optPBE-vdW gives a (010) slab of Ti2VSi2Ge (space group #65) (12.8 Å thin film) a DOS near EF (about ±0.2 eV) of 0.654 states/eV per atom.
HSEsol gives the (10-10) surface of Ti2V4W3 (space group P-3m1) (11.3 Å film) a WF of 3.87 eV.
r2SCAN+D3(BJ) gives a (111) slab of Mg2Rh6C (space group #225) (18.1 Å thin film) a computed electronic band gap of 0.00 eV.
r²SCAN gives RbAgHgTe2 (space group #12) a hole eff. mass (directional harmonic avg.) of 0.227 m_0.
sX-LDA gives a (100) slab of BeZn2SSe2 (space group #44) (3.8 Å thin film) a computed Eg^dir of 3.532 eV.
r²SCAN gives a neutral vacancy on the germanium sublattice (site 3 of 10) in Ge10Si3C3 (space group #156) (48 atoms per supercell) (remark: doubtful: a label or description may not fit the structure that was computed) a DOS near EF (about ±0.4 eV) of 0.154 states/eV per atom.
PET-OMAD-S (machine-learned potential) predicts that V10CuAu (space group #12) has a Voigt–Reuss–Hill shear modulus of 62.42 GPa, an E_VRH of 167.8 GPa, a highest phonon frequency at q = 0 for the cell used in the calculation of 287.8 cm-1, an energy of mixing ΔE_mix (reference states: V5Au and V5Cu, both in space group Cmmm) of 0.183 meV/atom, a polycrystalline Poisson's ratio ν (Hill average) of 0.344 and an aggregate compressional wave velocity VP of 5.693 km s⁻¹.
MACE-MPA-0 (machine-learned potential) predicts that GaScO3 (space group #161) has an E_f of -2.80 eV atom⁻¹.